First-principles data

PBEsol on HSE06 geometries predicts that the vacancy-P pair (V(C)–P(C)) in 4H-silicon carbide (4H polytype, charge +2, spin 1/2, on the quasi-cubic site of C and the quasi-cubic site of C, about C1 symmetry, nucleus: C with 4 Si at 1.87 to 1.89 Å, 4.96 Å from the atom with the most spin, mean of 2 alike) has an isotropic ¹³C hyperfine coupling constant of 17.7 MHz, a ¹³C anisotropic hyperfine parameter b (A∥ = a + 2b) of 2.96 MHz and a N↑ − N↓ in the atom's Voronoi cell of 0.030 electrons.